Simulation summary

Q: What does GGA-PBEsol give for BaHf2O6Sr in Fm-3m, cubic (biaxially strained by +3% in the (001) plane)?
A: The strain energy per atom is 28.02 meV/atom and the mean in-plane normal stress in the tension-positive convention is 10.13 GPa.

Q: What does rigid-ion Morse (force field) give for BaSrTi2O6 (BST50) in P4/mmm, tetragonal (biaxially strained by -0.5% in the (110) plane)?
A: The strain energy per atom is 0.693 meV/atom and the mean in-plane normal stress in the tension-positive convention is -1.785 GPa.

Q: What does PET-MAD-S 1.6 (machine-learned potential) give for Ge2NbSi2Ti in F222, orthorhombic (-2% uniaxial strain parallel to [010])?
A: The strain energy per atom is 4.354 meV/atom and the σ (uniaxial, tension positive) is -4.772 GPa.

Task: estimate the MACE-MPA-0 (machine-learned potential) result for TaNb3O8 in Pmmm (+1% biaxial strain in the (001) plane).
Answer: strain energy per atom 3.063 meV/atom and mean in-plane normal stress in the tension-positive convention 3.902 GPa

Task: estimate the SevenNet-0 (machine-learned potential) result for rhombohedral bismuth ferrite in R3c, rhombohedral (biaxially strained by +2.4% in the (0001) plane).
Answer: strain energy per atom 10.11 meV/atom and mean in-plane normal stress in the tension-positive convention 5.211 GPa

Task: estimate the MEAM (force field) result for MnCoNi2 in Pmmm (-1.5% uniaxial strain along [001]).
Answer: strain energy per atom 1.651 meV/atom and σ (uniaxial, tension positive) -3.180 GPa

Task: estimate the MACE-MPA-0 (machine-learned potential) result for Ge6SiSn3 in R3m, rhombohedral (biaxially strained by -1% in the (0001) plane).
Answer: strain energy per atom 1.863 meV/atom and mean in-plane normal stress in the tension-positive convention -1.153 GPa

Task: estimate the GGA-PBE result for InN4ScY2 in I4/mmm, tetragonal (biaxially strained by -2% in the (110) plane).
Answer: strain energy per atom 12.38 meV/atom and mean in-plane normal stress in the tension-positive convention -7.472 GPa